| compound | symmetry | system | measured | theory | remark | formation energy [eV per atom] |
|---|---|---|---|---|---|---|
| L11 CoPt | - | ferromagnetically ordered | CoPt (P4/mmm): formation enthalpy = -26.8 kJ/mol (ordered) | r2SCAN+rVV10 | - | -0.06 |
| ordered Mo0.5W0.5SSe | #156 | - | - | DFT-LDA | doubtful: it includes the strain energy of another functional's geometry | -0.86 |
| Cu2SnP2Cl2 | #42 | - | - | PET-OMAD-S (machine-learned potential) | doubtful: it includes the strain energy of another functional's geometry | -0.20 |
| Y3Mn4Ga4 | #71 | - | - | DFT (PBE) | - | -0.31 |
| La3AgGeS7 | #173 | - | - | MACE-MPA-0 (machine-learned potential) | - | -1.53 |
| Cr2MnPt3Ni2 | #65 | - | - | DFT (PBEsol) | not the ground state | -0.08 |
| ordered Mg0.75Zn0.25O | #8 | - | - | DFT (r2SCAN) | doubtful: it includes the strain energy of another functional's geometry | -2.64 |
| ordered Ge0.5Sn0.5S0.75Te0.25 | #47 | - | - | BLYP | doubtful: it includes the strain energy of another functional's geometry | -0.26 |